DFT results

Formula & Symmetry & Case & Method & Result \\
\hline
Mo$_3$TiV$_2$C$_6$ & P3m1, No. 156 & - & HSE06 & volume 10 Å³/atom \\
IrCo$_3$Al$_4$ & P4/mmm, No. 123 & - & HSE06 & elastic constant C33 404.0 GPa; elastic constant C44 156.6 GPa; Poisson's ratio (Hill average) 0.222; longitudinal speed of sound in a polycrystal 6.987 km/s; transverse speed of sound in a polycrystal 4.177 km/s; elastic Debye temperature 606.1 K \\
Ti$_2$CuAg$_3$ & P$\bar{6}$m2, No. 187 & - & HSE06 & volume 16 Å³/atom \\
chalcopyrite BeSiN$_2$ & - & (110) in-plane biaxial strain of +2% & r2SCANh & theoretical smallest direct gap 4.912 eV \\